{"formula": "Zn₂GeSe₃", "sg": "P3m1", "xc": "SevenNet-0 (machine-learned potential)", "remark": "doubtful: it includes the strain energy of another functional's geometry", "formation enthalpy [eV/atom]": -0.50}
{"formula": "CoNiCuSn", "sg": "P2₁/m", "case": "+0.75% uniaxial strain parallel to [001]", "xc": "MACE-MPA-0 (machine-learned potential)", "total energy per atom referenced to zero strain [meV/atom]": 0.410, "uniaxial stress (tension positive) [GPa]": 1.264}
{"formula": "Sb₂NAs", "sg": "P-4m2", "xc": "DFT-PBE", "V/N [Å3/atom]": 25.0}
{"formula": "NaBaBi", "sg": "P-62m", "case": "(0001) biaxial strain, ε = +0.75%", "xc": "DFT-PBEsol", "total energy per atom referenced to zero strain [meV/atom]": 0.482, "mean in-plane stress (negative in compression) [GPa]": 0.338}
{"formula": "D022 TaGa₃", "xc": "DFT-PBE", "formation enthalpy [eV/atom]": -0.17}
{"formula": "gallium(III) antimonide (GaSb)", "case": "using the InSb cell parameters", "expt.": "unstrained GaSb (ZnS type, F-43m): Debye temperature 270 K", "xc": "PET-OMAD-S (machine-learned potential)", "v_L (polycrystal) [km/s]": 3.423, "shear sound speed (polycrystalline) [km/s]": 2.261, "Debye temperature derived from elastic moduli [K]": 226.1}
{"formula": "orthorhombic Ba2SiO4", "sg": "Pnma", "expt.": "formation enthalpy -2272.3 kJ/mol (orthorhombic, 298 K)", "xc": "DFT (r2SCAN)", "formation enthalpy [eV/atom]": -3.26}
{"formula": "HfNb₃N₄", "sg": "C2/m", "xc": "r²SCAN+rVV10", "density of states within about 0.4 eV of the Fermi energy [states/eV per atom]": 0.293}